Formula; Theory; Remark; Result
Si0.73P0.16B0.11O2.025 glass; r2SCAN+rVV10; a learned potential made the glass; "mean Born charge (B) 2.30 e; mean Born charge (O) -1.56 e; mean Born charge (P) 3.35 e; mean Born charge (Si) 3.25 e"
Si0.61B0.28Al0.11O1.805 glass; r2SCAN+rVV10; "a learned potential made the glass; the cells have voids"; "mean Born charge (Al) 2.63 e; mean Born charge (B) 2.19 e; mean Born charge (O) -1.59 e; mean Born charge (Si) 3.21 e"
Ta0.55Hf0.27Al0.18O2.185 glass; r2SCAN+rVV10; a learned potential made the glass; "mean Born charge (Al) 3.15 e; mean Born charge (Hf) 5.27 e; mean Born charge (O) -2.35 e; mean Born charge (Ta) 5.75 e"
Zr–Ti–O glass (16.7 at.% Zr, 16.7 at.% Ti and 66.7 at.% O); r2SCAN+rVV10; a learned potential made the glass; "mean Born charge (O) -2.61 e; mean Born charge (Ti) 5.02 e; mean Born charge (Zr) 5.43 e"
Mg0.29Zn0.29Ga0.23Hf0.19O1.305 glass; r2SCAN+rVV10; a learned potential made the glass; "mean Born charge (Ga) 2.83 e; mean Born charge (Hf) 4.64 e; mean Born charge (Mg) 2.07 e; mean Born charge (O) -2.09 e; mean Born charge (Zn) 2.06 e"
amorphous Si15Ge12Se73; r2SCAN+rVV10; a learned potential made the glass; "mean Born charge (Ge) 2.28 e; mean Born charge (Se) -0.85 e; mean Born charge (Si) 2.29 e"
Hf0.58La0.23Ta0.19O1.98 glass; r2SCAN+rVV10; a learned potential made the glass; "mean Born charge (Hf) 4.94 e; mean Born charge (La) 4.33 e; mean Born charge (O) -2.49 e; mean Born charge (Ta) 5.70 e"
Si0.57Ca0.24Ba0.19O1.57 glass; r2SCAN+rVV10; a learned potential made the glass; "mean Born charge (Ba) 2.62 e; mean Born charge (Ca) 2.34 e; mean Born charge (O) -1.79 e; mean Born charge (Si) 3.06 e"
As0.39Se0.21S0.4 glass; r2SCAN+rVV10; a learned potential made the glass; "mean Born charge (As) 1.90 e; mean Born charge (S) -1.31 e; mean Born charge (Se) -1.02 e"
amorphous Al86Ti14 oxide; r2SCAN+rVV10; a learned potential made the glass; "mean Born charge (Al) 2.88 e; mean Born charge (O) -1.95 e; mean Born charge (Ti) 4.08 e"
amorphous Si94La6 oxide; r2SCAN+rVV10; "a learned potential made the glass; the cells have voids"; "mean Born charge (La) 3.61 e; mean Born charge (O) -1.63 e; mean Born charge (Si) 3.19 e"